- cotunnite-type zirconium oxide (#62): r2SCAN pressure coefficient of the highest zone-center phonon frequency 2.96 cm⁻¹ per GPa, Grüneisen parameter γ of the highest Γ-point mode 1.01, pressure coefficient of the highest-frequency Raman mode 4.36 cm⁻¹ per GPa, γ_min for Γ-point modes with ω > 50 cm⁻¹ 0.58, hydrostatic bulk modulus 236 GPa, ω_max(Γ) without LO-TO splitting 691 1/cm [experiment: ZrO2 (monoclinic, P21/c): highest zone-centre phonon = 757 cm⁻¹ (highest Raman-active mode, Raman spectroscopy)]